Simulation summary

reaction RuCl(CO)₂* → Ru(CO)₂* + Cl* on RuAl(110) by non-spin-polarized r2SCAN+rVV10//rev-vdW-DF2 (remark: the same calculation in rev-vdW-DF2 missed its lab check; these minima needn't be the lowest) => ETS − E_min, with min the local minimum just before the transition state 0.239 eV, reverse barrier from the local minimum just after the transition state 0.493 eV
reaction CH2C* → CH2* + C* on D023-ZrAl3(110) by non-spin-polarized r2SCAN+rVV10//rev-vdW-DF2 (remark: the same calculation in rev-vdW-DF2 missed its lab check; these minima needn't be the lowest) => ETS − E_min, with min the local minimum just before the transition state 1.220 eV, reverse barrier from the local minimum just after the transition state 1.340 eV